Relaxed structures from a DFT study of Be on B's site next to interstitial H in BAs (F-43m)

They can include metastable forms, forms that only their symmetry keeps from distorting, and reference structures, such as a clean host or a free molecule. Many lattices were held, and may come from another functional. Learned potentials proposed many of the starting structures, and made any amorphous part.

A supercell with the defect (32 As, 31 B, 1 Be and 1 H atoms), relaxed in r2SCAN:
65
Lattice="0 9.569 0 -9.569 0 0 0 0 9.569" pbc="T T T"
B -4.794 4.785 0
B -2.392 7.18 0.002
As -8.336 1.139 1.134
As -1.319 3.695 1.09
As -3.591 1.196 1.2
As -5.988 3.584 1.2
As -8.36 5.984 1.209
As -3.618 6.006 1.196
As -5.975 8.367 1.198
As -1.195 8.373 1.196
H -1.248 2.516 2.27
Be -9.451 2.351 2.434
B -4.786 2.394 2.39
B -7.155 4.802 2.409
B -2.432 4.831 2.388
B -9.568 7.18 2.391
B -4.792 7.187 2.395
B -7.162 9.557 2.375
B -2.405 9.55 2.403
As -5.989 1.2 3.585
As -3.591 3.585 3.589
As -8.336 3.65 3.645
As -5.967 5.988 3.591
As -1.196 5.985 3.59
As -8.364 8.369 3.585
As -3.603 8.367 3.587
As -1.238 1.12 3.664
B -4.789 0.005 4.78
B -7.162 2.41 4.796
B -2.405 2.382 4.803
B -9.563 4.81 4.806
B -4.779 4.786 4.786
B -7.171 7.177 4.784
B -2.395 7.18 4.781
B -9.551 9.54 4.813
As -8.364 1.199 5.984
As -3.603 1.197 5.987
As -5.975 3.586 5.987
As -1.195 3.589 5.98
As -8.376 5.991 5.992
As -3.587 5.981 5.981
As -5.981 8.374 5.98
As -1.199 8.36 5.993
B -7.171 0 7.177
B -2.395 0.004 7.174
B -9.568 2.393 7.174
B -4.792 2.389 7.167
B -7.175 4.788 7.175
B -2.392 4.782 7.174
B -9.562 7.173 7.181
B -4.783 7.178 7.175
As -3.618 3.589 8.348
As -5.967 1.194 8.365
As -1.195 1.195 8.368
As -8.36 3.575 8.369
As -5.984 5.98 8.373
As -1.199 5.981 8.373
As -8.376 8.362 8.363
As -3.587 8.373 8.372
B -2.432 2.397 9.523
B -9.563 9.548 9.543
B -7.155 2.376 9.552
B -9.528 4.796 9.558
B -7.175 7.179 9.566
B -4.779 9.568 9.568

A supercell with the defect (32 As, 31 B, 1 Be and 1 H atoms), relaxed in HSE06:
65
Lattice="0 9.569 0 -9.569 0 0 0 0 9.569" pbc="T T T"
B -4.794 4.785 0
B -2.392 7.18 0.003
B -4.779 9.567 -0.001
As -8.334 1.139 1.133
As -1.326 3.699 1.086
As -3.592 1.195 1.201
As -5.988 3.584 1.2
As -8.359 5.984 1.211
As -3.619 6.006 1.196
As -5.976 8.366 1.199
As -1.195 8.373 1.196
H -1.244 2.532 2.254
Be -9.45 2.346 2.439
B -4.787 2.394 2.39
B -7.153 4.803 2.409
B -2.434 4.832 2.389
B -9.568 7.18 2.391
B -4.792 7.187 2.396
B -7.162 9.557 2.375
B -2.403 9.551 2.403
As -5.99 1.199 3.585
As -3.592 3.584 3.589
As -8.334 3.652 3.646
As -5.967 5.989 3.591
As -1.196 5.985 3.59
As -8.365 8.369 3.586
As -3.602 8.367 3.588
As -1.237 1.118 3.666
B -4.789 0.005 4.78
B -7.162 2.409 4.796
B -2.404 2.382 4.802
B -9.564 4.811 4.806
B -4.779 4.786 4.786
B -7.172 7.177 4.784
B -2.394 7.18 4.781
B -9.552 9.539 4.814
As -8.365 1.198 5.984
As -3.602 1.197 5.987
As -5.976 3.586 5.987
As -1.195 3.588 5.98
As -8.376 5.99 5.992
As -3.587 5.981 5.981
As -5.981 8.373 5.98
As -1.198 8.358 5.995
B -7.171 0 7.177
B -2.394 0.003 7.173
B -9.567 2.393 7.173
B -4.792 2.389 7.166
B -7.175 4.787 7.175
B -2.392 4.782 7.174
B -9.563 7.172 7.182
B -4.783 7.178 7.175
As -3.619 3.589 8.347
As -5.967 1.193 8.365
As -1.196 1.194 8.368
As -8.359 3.574 8.37
As -5.984 5.98 8.373
As -1.199 5.979 8.374
As -8.376 8.361 8.363
As -3.587 8.372 8.373
B -2.434 2.396 9.521
B -9.564 9.548 9.543
B -7.153 2.376 9.551
B -9.527 4.793 9.56
B -7.175 7.179 9.566

A supercell with the defect (32 As, 31 B, 1 Be and 1 H atoms), relaxed in PBEsol:
65
Lattice="0 9.569 0 -9.569 0 0 0 0 9.569" pbc="T T T"
B -4.792 4.784 0
B -2.392 7.18 0.001
As -8.341 1.139 1.137
As -1.297 3.689 1.095
As -3.588 1.197 1.199
As -5.989 3.584 1.2
As -8.359 5.985 1.206
As -3.614 6.002 1.195
As -5.974 8.368 1.196
As -1.195 8.373 1.195
H -1.294 2.446 2.339
Be -9.473 2.382 2.402
B -4.784 2.395 2.39
B -7.157 4.8 2.407
B -2.423 4.826 2.386
B -9.566 7.18 2.39
B -4.792 7.185 2.393
B -2.408 9.546 2.401
B -7.161 9.56 2.374
As -5.989 1.201 3.583
As -8.341 3.648 3.645
As -3.588 3.586 3.587
As -5.968 5.987 3.589
As -1.194 5.985 3.589
As -8.361 8.369 3.583
As -3.605 8.364 3.587
As -1.248 1.113 3.671
B -4.79 0.005 4.779
B -7.161 2.411 4.794
B -2.408 2.384 4.807
B -9.564 4.812 4.807
B -4.777 4.786 4.784
B -7.17 7.176 4.783
B -2.394 7.181 4.779
B -9.54 9.543 4.81
As -8.361 1.202 5.984
As -3.605 1.198 5.989
As -5.974 3.588 5.985
As -1.195 3.59 5.981
As -8.374 5.992 5.991
As -3.586 5.981 5.98
As -5.98 8.374 5.98
As -1.2 8.365 5.988
B -7.17 0.001 7.178
B -2.394 0.006 7.173
B -9.566 2.394 7.173
B -4.792 2.392 7.169
B -7.173 4.789 7.173
B -2.392 4.784 7.174
B -9.562 7.178 7.176
B -4.782 7.179 7.174
As -5.968 1.196 8.367
As -1.194 1.195 8.368
As -8.359 3.578 8.368
As -3.614 3.589 8.351
As -5.982 5.981 8.373
As -1.2 5.986 8.367
As -8.375 8.362 8.362
As -3.586 8.373 8.372
B -2.423 2.399 9.527
B -9.53 4.804 9.549
B -9.564 9.547 9.542
B -4.777 0.001 9.567
B -7.158 2.377 9.553
B -7.173 7.18 9.565

A supercell with the defect (32 As, 31 B, 1 Be and 1 H atoms), relaxed in RPBE:
65
Lattice="0 9.569 0 -9.569 0 0 0 0 9.569" pbc="T T T"
B -4.792 4.784 0.001
B -2.392 7.18 0.001
As -8.344 1.142 1.139
As -1.297 3.69 1.094
As -3.587 1.197 1.199
As -5.989 3.584 1.201
As -8.358 5.986 1.207
As -3.615 6.003 1.195
As -5.974 8.369 1.196
As -1.195 8.373 1.195
H -1.283 2.459 2.327
Be -9.476 2.378 2.406
B -4.784 2.395 2.39
B -7.158 4.799 2.407
B -2.424 4.826 2.386
B -9.566 7.18 2.391
B -4.792 7.185 2.393
B -2.406 9.548 2.401
B -7.163 9.561 2.374
As -5.989 1.201 3.583
As -8.344 3.646 3.642
As -3.587 3.585 3.587
As -5.968 5.986 3.589
As -1.194 5.986 3.589
As -8.361 8.369 3.583
As -3.605 8.365 3.587
As -1.242 1.115 3.669
B -4.79 0.005 4.78
B -7.163 2.41 4.793
B -2.406 2.383 4.806
B -9.565 4.811 4.806
B -4.777 4.786 4.784
B -7.17 7.176 4.784
B -2.394 7.18 4.779
B -9.541 9.542 4.812
As -8.361 1.201 5.984
As -3.604 1.197 5.988
As -5.974 3.588 5.984
As -1.195 3.59 5.981
As -8.374 5.991 5.991
As -3.586 5.981 5.98
As -5.98 8.374 5.98
As -1.2 8.364 5.989
B -7.17 0.001 7.178
B -2.394 0.005 7.173
B -9.566 2.394 7.173
B -4.792 2.391 7.169
B -7.173 4.789 7.173
B -2.392 4.783 7.174
B -9.562 7.177 7.177
B -4.782 7.179 7.175
As -5.968 1.195 8.367
As -1.194 1.195 8.368
As -8.359 3.578 8.368
As -3.615 3.59 8.351
As -5.982 5.981 8.373
As -1.2 5.985 8.368
As -8.374 8.363 8.362
As -3.586 8.373 8.372
B -2.424 2.398 9.527
B -9.565 9.547 9.542
B -4.777 0 9.568
B -7.158 2.377 9.554
B -9.528 4.803 9.55
B -7.173 7.18 9.565
